DFT results

With PBEsol ΔSCF on HSE06 geometries, we obtain for a Si atom (bonded to 1 H at 1.46 Å, 1 O at 1.66 Å and 2 Si at 2.37 to 2.38 Å; bonded to the added H; 2.6 Å into the Si from the interface) at a regular Si-Si bond with added H and NH2 (charge 0; 0.4 Å into the Si from the interface) in a stack of (001)Si/SiO₂ structure (model no. 2) (remark: atoms' shifts narrowly missed their lab check; one small model of the interface; the frozen core made Si's shifts 12% too large in test molecules) a Si 2p CLS vs. the average BE inside defect-free Si of 0.84 eV, an initial-state term of the Si 2p XPS chemical shift, measured from the mean peak position within the Si layer of the defect-free model of 0.31 eV and a final-state relaxation part of the Si 2p chemical shift vs. the average line inside defect-free silicon of 0.53 eV.